DFT results

* InGaZnO4 in the amorphous phase, O atom (bonded to 1 In, 1 Ga and 2 Zn at 1.89 to 2.30 Å), pristine structure from quench run 3: LAK on r2SCAN geometries (remark: such values missed their lab check; a learned potential made the glass) quadrupole coupling C_Q of ¹⁷O 2.72 MHz
* diamond(111), with one H on each top C atom, band of the umbrella of CH3 bonded to Si (mixed with the bend of CH bonded to three C; 2 modes per cell) at the reacting site after the step C-H* + SiMe3(NMe2) → C-SiMe3* + HNMe2, 0.9 nm² cell: PBEsol (remark: not checked against measurements; the product may have lower forms) infrared intensity (per cell, field normal to the surface) 4.6 km/mol
* amorphous Al2O3 with 7.2 OH per nm², reaction HfCp(OMe)3 → Hf(C5H5)(OMe)2* + OMe* (HfCp(OMe)3 = (cyclopentadienyl)trimethoxohafnium), 1.11 nm² cell, gas at 10 Pa: transition-state theory on ωB97M-V//r2SCAN+rVV10 (remark: r2SCAN+rVV10 missed its lab check on sticking probabilities; a lower path may exist; crowded by its periodic images; one patch of a glass that a learned potential made; the slab has a lower form; with estimated vibrations) log10 of the rate constant of the reaction from the adsorbed state in s⁻¹ (250 °C) 9.2
* Ta((CH3)3CN)(N(CH3)2)3 adsorbed on Al-terminated Al3Ta(110) precovered with 15.1 H per nm², surface cell area 1.86 nm²: RPBE//rev-vdW-DF2 (remark: the same calculation in rev-vdW-DF2 missed its lab check on clean surfaces; it binds differently on the clean surface) change in adsorption energy from the clean surface (positive if weaker) 0.72 eV
* an O vacancy holding one H in amorphous In-Ga-Zn oxide (In:Ga:Zn = 2:1:1), charge -1, with H bonded to Zn at 1.66 Å, In at 1.98 Å, and 2.42 Å from the nearest O: r2SCAN (remark: a learned potential made the glass; this method's wavenumbers just missed their lab check) highest harmonic wavenumber of H 1396 cm-1, Bader charge of H -0.46 e
* gaseous MoO2Cl2(OH2)⁻, doublet, in loosely held pieces, anion of: aquadichlorodioxomolybdenum: ωB97X-D3(BJ) zero-point energy 0.902 eV, lowest harmonic wavenumber 30 cm-1, highest harmonic wavenumber 3824 cm-1
* SiHCl3 adsorbed on Si-terminated tetragonal WSi2(112): detailed balance with unit sticking on rev-vdW-DF2 (remark: this method missed its lab check on binding energies) log10 of the desorption rate constant in s⁻¹ (200 °C) 12.3, log10 of the desorption rate constant in s⁻¹ (300 °C) 12.8, log10 of the desorption rate constant in s⁻¹ (400 °C) 13.2
* gaseous SeOF3, name: trifluorooxoselenium: CCSD(T)//ωB97X-D3(BJ) (remark: not checked against measurements) vertical ionization energy 11.92 eV, adiabatic ionization energy 10.02 eV, vertical electron affinity 4.09 eV, anion vertical detachment energy 5.83 eV
* PhEt adsorbed on Mo(110), PhEt: ethylbenzene: rev-vdW-DF2 zero-point energy change on adsorption -0.11 eV, net Bader charge on the adsorbate -0.95 e, work function change on adsorption (one adsorbate per 1.12 nm²) -0.82 eV, highest harmonic wavenumber of the adsorbate 3067 cm-1
* interstitial In in a-SiN:H with 20 at.% H, averaged over cells with only the lowest-energy site of each counted: r2SCAN+rVV10 on r2SCAN geometries (remark: not checked against measurements; the glass is a bond-switching model; the guest binds to a flaw of the glass in some cells) transition level above valence band (+3/+1) 0.28 eV, transition level above valence band (+1/0) 2.61 eV
* an isolated pair of neutral Fe and W atoms, lowest electronic state found, classical scattering by the repulsive part of the potential, by centre-of-mass energy: scalar-relativistic PBE0 (remark: not checked against measurements) momentum-transfer cross section (at 100 eV) 3.84 Å², momentum-transfer cross section (at 300 eV) 2.57 Å², momentum-transfer cross section (at 1000 eV) 1.53 Å², momentum-transfer cross section (at 3000 eV) 0.853 Å²
* gaseous CoF3, name: cobalt trifluoride: binary-encounter-Bethe (BEB) theory on Hartree-Fock orbitals with an ωB97M-V threshold (remark: not checked against measurements; Hartree-Fock's electronic state may differ from DFT's) peak total electron-impact ionization cross section 5.38 Å², electron energy at the peak of the ionization cross section 130 eV
* Cl adsorbed on clean Pt(110), coverage 2.3 nm⁻², reaction 1/2 Cl2(g) → Cl(surface), 0.87 nm² surface cell: rev-vdW-DF2//r2SCAN+rVV10 (remark: r2SCAN+rVV10 missed its lab check; its electronic state is in doubt; r2SCAN+rVV10's magnetism here may be an artefact) mean reaction energy (from zero up to this coverage) -2.01 eV, mean reaction energy (from 1.1 per nm² up to this coverage) -2.03 eV
* a-SiO2 (4.1 OH/nm²), reaction O-[C4H12NSi]* + MoO2Br2 → O-MoOBr2(O[C4H12NSi])* at a full inhibitor layer of bis(dimethylamino)dimethylsilane (bound by SiMe2(NMe2)2 + H* → SiC4H12N* + C2H7N; 2.1 per nm²), surface cell area 1.45 nm², p = 10 Pa: transition-state theory on optB88-vdW//r2SCAN+rVV10 (remark: not checked against measurements; one patch of a glass that a learned potential made; the slab has a lower form; with estimated vibrations) log10 of the rate constant of the reaction from the adsorbed state in s⁻¹ (400 °C) -0.1
* wurtzite GaN (space group P63mc), pair made of the N vacancy and a P atom occupying a N lattice site, 0 charge state, S = 1/2, symmetry close to Cs: DD-PBE0 on HSE06 geometries net spin on all the Ga atoms 0.64 electrons, net spin on all the N atoms 0.37 electrons, net spin on all the P atoms 0.00 electrons
* free-standing (100) slab of nonpolar orthorhombic (Pbcn) HfO2 with 6 cation layers, Miller indices referred to a 4.9 × 5.7 × 5.2 Å cell, NH substituted for O, 1 per 30 Å² surface cell on each side: one-shot HSE06 on r2SCAN+rVV10 orbitals and geometries (remark: this method missed its lab check; sensitive to the arrangement of H; the k-mesh can miss a band edge) ionisation energy (from the bulk band edge, mean of both faces) 7.66 eV